DFT results

| Formula | Case | Method | Remark | Reaction energy of the ligand's uptake [eV] |
|---|---|---|---|---|
| fluorinated monoclinic ZrO2(-111), with 18.0 F per nm² | reaction Zr* + pyridine(g) → Zr(py)* (py = pyridine) at a top Zr atom (originally bonded to 6 F; already out on the surface, 6.4 Å from its lattice site), in a rebuilt form of the surface, 1.33 nm² cell | rev-vdW-DF2//r2SCAN+rVV10 | not checked against measurements; includes a rearrangement of the surface; the surface has many rebuilt forms, and lower ones may exist; the surface is metastable, as it has a lower form | -1.50 |
| fluorine-passivated α-Al₂O₃(0001) with 10.2 fluorine atoms per nm² | reaction Al* + F* + HI(g) → AlI* + HF(g) at a top Al atom (originally bonded to 3 F and 3 O), after surface restructuring, in a cell of 1.37 nm² | r2SCAN+rVV10 | not checked against measurements; the surface has many rebuilt forms, and lower ones may exist | 0.01 |